- Ti₃SrBa₂O₉ (space group Cmmm, #65), -2% biaxial strain in the (001) plane: PBEsol maximum first-shell Ba–neighbour separation r_max 2.803 angstrom, out-of-plane strain normal to (001) 1.411 %
- Ba₂OI₂ (space group Ibam, #72): PBE maximum first-shell Ba–neighbour separation r_max 2.541 angstrom